Computed values

| compound | case | theory | length of the N-N bond cleaved in the reaction [Å] | MBO(N–N), bond broken by the reaction | r(Co–N) for the shorter of the bonds formed in the reaction [Å] | Mayer BO of the shorter Co-N bond created by the reaction | bond distance d_Co–N of the longer bond created by the reaction [Å] | MBO of the longer Co–N bond formed by the reaction |
|---|---|---|---|---|---|---|---|---|
| reactant-side complex (gas-phase oxidative addition, CoCl$_{2}$ + N$_{2}$H$_{4}$ → Co(NH$_{2}$)$_{2}$Cl$_{2}$) | quartet | ωB97X-D3(BJ) | 1.43 | 1.06 | 2.09 | 0.45 | 2.92 | 0.00 |